alpha-Al₂O₃ (R3̄c), Mg(Al), charge -1, atom: Al with 6 O at 1.89 to 1.93 Å, 2.7 Å from the defect / r2SCAN ΔSCF (remark: such values missed their lab check, which had only other elements) / Al 2p core-level shift (CLS) referenced to the ideal bulk crystal -0.57 eV / Al 2p initial-state CLS vs. defect-free bulk -0.57 eV / ΔE_B(Al 2p) due to final-state effects (vs. the pristine host) 0.00 eV
w-AlN, C(N), charge -1, atom: Al with 1 C at 1.89 Å and 3 N at 1.91 to 1.92 Å, 1.9 Å from the defect / r2SCAN ΔSCF (remark: such values missed their lab check, which had only other elements) / Al 2p core-level shift (CLS) referenced to the ideal bulk crystal -1.31 eV / Al 2p initial-state CLS vs. defect-free bulk -1.17 eV / ΔE_B(Al 2p) due to final-state effects (vs. the pristine host) -0.14 eV
monoclinic ZnGaInO₄ (P2/m), Oᵢ-Al(Zn), Ga and Zn ordered in rows, charge -1, on the O site with 2 Ga at 1.89 to 1.90 Å and 2 Zn at 1.99 to 2.34 Å, atom: Al with 6 O at 1.76 to 2.27 Å, part of the defect / r2SCAN ΔSCF (remark: such values missed their lab check, which had only other elements) / Al 2p core-level binding energy shift relative to substitutional Al on the Ga site in charge state 0 -1.18 eV / initial-state Al 2p binding-energy shift with respect to the Al_Ga defect with charge 0 -1.19 eV / final-state contribution to the Al 2p core-level shift relative to Al on the Ga site in charge state 0 0.01 eV
all-amorphous Al₂O₃-on-SiO₂ stack, Al atom (bonded to 3 O at 1.73 to 1.88 Å; 1.6 Å from the defect's centre; 1.1 Å into the amorphous Al2O3 from the interface) at an O vacancy (charge 0; 1.2 Å into the amorphous Al2O3 from the interface) in a stack / PBEsol ΔSCF on HSE06 geometries (remark: atoms' shifts narrowly missed their lab check; one small model of the interface; the frozen core made Al's shifts 12% off in test molecules) / Al 2p XPS peak shift toward higher binding energy from the average position inside the amorphous Al₂O₃ before the defect is introduced -0.84 eV / initial-state (IS) core-level shift ΔE_IS of Al 2p, with the mean binding energy inside the defect-free amorphous Al₂O₃ taken as zero -0.29 eV / Al 2p final-state shift, referenced to the mean peak position in the interior of the pristine amorphous Al₂O₃ -0.55 eV